Within LDA, CdPbSeTe [P3m1] (external pressure of 4.5 GPa) is found to have a mean atomic volume of 28.0 Å³/atom.

TiWGeSi3 [P4mm] was studied in GGA-PBEsol (remark: without LO-TO splitting), where its maximum zone-center phonon frequency (no LO-TO splitting) equals 358 cm⁻¹.

Within vdW-DF-C09, In2PbI6 [R3] (remark: without LO-TO splitting) is found to have a maximum zone-center phonon frequency (no LO-TO splitting) of 150 cm⁻¹.

Within PBEsol on HSE06 bands+SOC, ZnTe [P6422] is found to have an isotropically averaged electron mobility μ_e at room temperature of 1815 cm²/(V s), an electron mobility (⊥ c, 300 K) of 1634 cm²/(V s), a 300 K electron mobility along the crystallographic c-axis of 2175 cm²/(V s), an electron mobility parallel to the applied stress at room temperature of 1634 cm²/(V s), a mean transverse electron mobility (⊥ to the loading axis, 300 K) of 1905 cm²/(V s) and a hole mobility at room temperature averaged over x, y and z of 164.1 cm²/(V s). In experiments on ZnTe (F-43m), the hole mobility is 100 cm²/(V s) (298 K). In experiments on ZnTe (phase not stated), the electron mobility is 340 cm²/(V s) (single crystal, n-type, strongly illuminated). In experiments on ZnTe (zincblende, F-43m), the electron mobility is 330 cm²/(V s).